Calculated properties

near-interface Si_Ga in an a-HfO2/a-InGa3Zn2O8 stack, 0.6 Å into the amorphous InGa3Zn2O8 from interface 2, at a site bonded to 4 O
functional: TASK
remark: one site in one model; shallow levels aren't counted
stable charge q between the valence and conduction band edges of a-InGa3Zn2O8: 1 e

cubic O3Y2, Y-site Cu, charge -1, spin 1/2, on the Y site with 6 O at a mean 2.28 Å, about C1 symmetry, nucleus: Y with 6 O at 2.24 to 2.33 Å, 3.57 Å from the atom with the most spin
functional: r²SCAN on HSE06 geometries
N↑ − N↓ in the atom's Voronoi cell: 0.002 electrons

the reaction cyclo[C(CH3)(SiI3)CHCHCHCH]* → cyclo[C(CH3)(SiI2)CHCHCHCH]* + I* on Si-terminated HfSi(210) (axes b < c < a)
functional: r²SCAN+rVV10//rev-vdW-DF2
remark: not checked against measurements; an adsorbate has partly split
reaction energy with each species adsorbed separately: -1.68 eV

2H-MoS2 (P63/mmc), Ta on Mo's site next to a vacancy of S, 2H polytype, at the measured lattice, charge -1, atom: Ta with 5 S at 2.41 to 2.43 Å and 2 Mo at 3.08 Å, part of the defect
functional: r2SCAN
remark: the vacancy's electrons may be shared out unevenly
ground-state q_Bader(Ta): 1.59 e

hexagonal Si2V (P6222), free-standing [0001] nanowire (d = 0.61 nm), 15 atoms per repeat, as V5Si10
functional: RPBE on rescaled r²SCAN geometries
remark: this method missed its lab check on elements' work functions; partly reconstructed from the ideal cut
work function Φ: 4.67 eV

gas-phase dissociative electron attachment e⁻ + Co(CO)2(NO)(thf) → Co(CO)(NO)(thf)⁻ (as loosely held pieces) + CO, thf: tetrahydrofuran
functional: ωB97M-V//ωB97X-D3(BJ)
remark: not checked against measurements; spin-contaminated
thermochemical reaction threshold ΔE(0 K): 0.15 eV

reactant complex of the gas-phase ligand exchange ScCp2Cl + AlCl3 → ScCpCl2 + AlCpCl2, singlet
functional: ωB97M-V//ωB97X-D3(BJ)
remark: not checked against measurements
enthalpy relative to the separated reactants at 298 K: -177.6 kJ mol⁻¹

amorphous multicomponent oxide with In, Ga and Zn cations in a mole ratio of 2:1:3, metal atom (of those within 4 Å) whose 1s level changes most at an O vacancy (charge +2)
functional: HSE06 on r²SCAN geometries
remark: such values missed their lab check; a learned potential made the glass; some sites include a lasting rearrangement of the glass
arithmetic mean of the unsigned ⁶⁷Zn quadrupole couplings C_Q (eQV_zz/h) at 17 such zinc sites: 34.6 MHz
smallest absolute ⁶⁷Zn quadrupole coupling constant C_Q among 17 sites occupied by Zn: 16.5 MHz
largest absolute ⁶⁷Zn quadrupole coupling constant C_Q among 17 sites occupied by Zn: 58.8 MHz
standard deviation (1σ) of the magnitude of the ⁶⁷Zn quadrupolar coupling constant C_Q over 17 Zn sites: 14.0 MHz
mean abs(C_Q) of ⁶⁷Zn over 5 sites coordinated by 3 O: 49.9 MHz
mean abs(C_Q) of ⁶⁷Zn over 11 sites coordinated by 4 O: 29.2 MHz

SiO2 on fully strained Si0.75Ge0.25(110) (a_∥ = a_Si), Si dangling bond (backed by three Si, a centre of the Pb family) near the interface, 0.9 Å into the Si0.75Ge0.25 from interface 1, total charge 0, reaction: Si• + NH3 → Si-NH2 + H
functional: LC-ωPBE
remark: one path at one site in one model; the bonds that change differ from those named; the released atom ends up bonded, not free; not checked against measurements
saddle-point energy relative to the neutral dangling bond and NH3 at infinite separation: 1.20 eV

O vacancy near the interface of amorphous SiO2 on single-layer MoS2, 4.5 Å into the amorphous SiO2 from interface 1, total charge 0, reaction: Si-Si + H2 → Si-H + H-Si
functional: r²SCAN+rVV10
remark: one path at one site in one model; may include a change elsewhere in the stack; not checked against measurements
relative energy of the initial state (zero: separated neutral site and H2 gas molecule): -0.11 eV
ΔE_TS vs. neutral site + H2(g): 2.49 eV
ΔE_FS vs. neutral site + H2(g): -0.27 eV

unpassivated InAs(110) surface, etch step CH3Cl(g) → CH3 (on 1 As) + Cl (on 1 In) (CH3Cl breaking its C-Cl bond), 1.57 nm² cell
functional: r²SCAN+rVV10
change in zero-point energy from the adsorbed reactant to the transition state: -0.04 eV
change in zero-point energy from the separated reactants to the transition state: -0.01 eV
ZPE correction to E_ads (before reaction): 0.03 eV
ZPE correction to ΔE_rxn (product relative to separated reactants): 0.00 eV

a-Ta3N5, one Ar atom, at one cell's bottleneck, in a ring of 5 Ta and 5 N atoms, centred 0.77 Å from the nearest atom of the undisturbed glass, closest contact Ar to N 2.65 Å
functional: rev-vdW-DF2 on r²SCAN+rVV10 geometries
remark: not checked against measurements; a learned potential made the glass; bonds of the glass change; a lower path may be missing
activation energy of permeability (peak of the lowest-barrier path across the glass, gas-phase reference): 6.08 eV
migration energy E_m (deepest site to the peak of the lowest-barrier path across the glass): 4.60 eV

a-InGaO (In:Ga = 1:1), O atom (bonded to 2 In and 1 Ga; 2.78 Å from the defect) at an O vacancy (charge 0; the missing O was bonded to 3 In and 1 Ga; nearest metals Ga at 1.5 Å, In at 2.0 Å, In at 2.4 Å, In at 2.5 Å and Ga at 3.5 Å)
functional: r2SCAN
remark: such values missed their lab check; a learned potential made the glass
¹⁷O quadrupolar coupling constant C_Q: 6.34 MHz
EFG tensor asymmetry: 0.24

wurtzite AlN (P63mc), Be on Al's site next to Y on Al's site, charge 0, spin 1/2, about C1 symmetry
functional: r²SCAN on HSE06 geometries
summed spin population Σρ(Al): 0.01 electrons
summed spin population Σρ(Be): -0.01 electrons
summed spin population Σρ(N): 0.94 electrons
summed spin population Σρ(Y): 0.05 electrons

gaseous Rh(acac)(CO), name: (acetylacetonato)(carbonyl)rhodium
functional: binary-encounter-Bethe (BEB) theory on G0W0 levels//ωB97X-D3(BJ)
remark: not checked against measurements
electron-impact total ionization cross section (TICS) at 50 eV: 24.3 Å²
electron-impact total ionization cross section (TICS) at 70 eV: 26.1 Å²
electron-impact total ionization cross section (TICS) at 100 eV: 25.8 Å²
electron-impact total ionization cross section (TICS) at 200 eV: 21.2 Å²
electron-impact total ionization cross section (TICS) at 500 eV: 12.8 Å²
electron-impact total ionization cross section (TICS) at 1000 eV: 7.84 Å²

(10-10) surface of ruthenium, initially bare, with 6.5 oxygen atoms added per square nanometer, recoil ejection of O from the surface, kick along the outward normal to the O atom, which has 3 O-Ru bonds to the surface and is outermost, 0.92 nm² cell at 0 K, one trajectory after a recoil of 6.101 eV
functional: r²SCAN molecular dynamics
O height change z(6.56 fs) − z(0): 0.53 angstrom
O height change z(14.88 fs) − z(0): 1.06 angstrom
O height change z(25.95 fs) − z(0): 1.56 angstrom
O height change z(39.97 fs) − z(0): 2.02 angstrom
O height change z(62.83 fs) − z(0): 2.55 angstrom